First-principles data

crystal	symmetry	case	functional	result
ordered Zr3Co2Si1.5Ge1.5	Amm2	-	r2SCAN meta-GGA	electronic density of states near the Fermi level (within about 0.4 eV) 0.741 states/eV per atom
Al2CoCu2Nb	Pmma	+2% [010] uniaxial strain	r2SCAN meta-GGA	electronic density of states near the Fermi level (within about 0.4 eV) 0.543 states/eV per atom; ΔE vs. the undeformed cell 1.341 meV/atom; uniaxial normal stress (compression negative) 1.265 GPa
ordered Hf0.25Zr0.25Ti0.5Si2	Pm	-	optB88-vdW	electronic density of states near the Fermi level (within about 0.4 eV) 0.295 states/eV per atom
Sn2AgAu8	C2/m	-1.5% strain along the [100] axis, no transverse cell relaxation	SG4	electronic density of states near the Fermi level (within about 0.4 eV) 0.290 states/eV per atom
Fe3Al5	Cmmm	-	r2SCAN meta-GGA	electronic density of states near the Fermi level (within about 0.4 eV) 0.500 states/eV per atom; spin polarisation of the electronic states near the Fermi level -34.39 %; maximum site-projected spin moment 1.771 Bohr magnetons
Sn2CdS3	Cmmm	Cmmm order	r2SCAN+D3(BJ)	electronic density of states near the Fermi level (within about 0.4 eV) 0.117 states/eV per atom; energy relative to the I4/mmm ordering 13.83 meV/atom
Ag2NiPd9	P4/mmm	(001) in-plane biaxial strain of -2%	DFT (PBEsol)	electronic density of states near the Fermi level (within about 0.4 eV) 1.262 states/eV per atom; spin polarisation of the electronic states near the Fermi level -19.38 %; ΔE vs. the undeformed cell 6.698 meV/atom; mean in-plane stress σ∥ (positive = tensile) -3.818 GPa
Ta3NbMo2	I4/mmm	I4/mmm order with 56% unlike pairs	TM	electronic density of states near the Fermi level (within about 0.4 eV) 1.002 states/eV per atom; energy relative to the P4/mmm ordering 9.723 meV/atom
ordered Hf0.5Ti0.5ZrO	Cm	-	EV93	electronic density of states near the Fermi level (within about 0.4 eV) 0.363 states/eV per atom
ordered ZrPtSe3.5Te0.5	P3m1	applied [1-100]–[11-20] shear of +3.6%	DFT-LDA	electronic density of states near the Fermi level (within about 0.4 eV) 0.253 states/eV per atom
Sc4La4Ge4CN	Cmmm	+0.8% [100] uniaxial strain	DFT (PBEsol)	electronic density of states near the Fermi level (within about 0.4 eV) 0.499 states/eV per atom; ΔE vs. the undeformed cell 0.731 meV/atom; uniaxial normal stress (compression negative) 1.451 GPa
ordered Hf0.5Ti0.5Se2	P-1	-	optB88-vdW	electronic density of states near the Fermi level (within about 0.4 eV) 0.258 states/eV per atom
Np3Se4	I-43d	-	r2SCAN meta-GGA	electronic density of states near the Fermi level (within about 0.4 eV) 0.691 states/eV per atom; spin polarisation of the electronic states near the Fermi level 77.73 %; maximum site-projected spin moment 4.101 Bohr magnetons
SrRhAg2F8	I-4m2	at 2 GPa	DFT (PBEsol)	electronic density of states near the Fermi level (within about 0.4 eV) 0.403 states/eV per atom; spin polarisation of the electronic states near the Fermi level 68.66 %; maximum site-projected spin moment 0.768 Bohr magnetons
IrGe4	P3121	-4.5% equibiaxial strain in (0001), other strain components zero	HSE06 hybrid DFT	electronic density of states near the Fermi level (within about 0.4 eV) 0.194 states/eV per atom; ΔE vs. the undeformed cell 72.77 meV/atom; mean in-plane stress σ∥ (positive = tensile) -16.56 GPa
CoMoNb	Cm	pressure: 7.5 GPa	MS1	electronic density of states near the Fermi level (within about 0.4 eV) 0.932 states/eV per atom